| crystal | symmetry | system | functional | result |
|---|---|---|---|---|
| rhombohedral Cu3TeSe3Br | R3m, rhombohedral | - | GGA-PBEsol | arithmetic mean of the Voigt and Reuss shear moduli 11.99 GPa; Hill-averaged Young's modulus 33.30 GPa; C11 77.58 GPa; C12 33.65 GPa; C13 33.59 GPa |
| cubic ordered CdTe0.75Se0.25 | P-43m, cubic | (001)-plane biaxial strain: -0.8% | GGA-PBEsol | average volume per atom 32.2 Å^3/atom |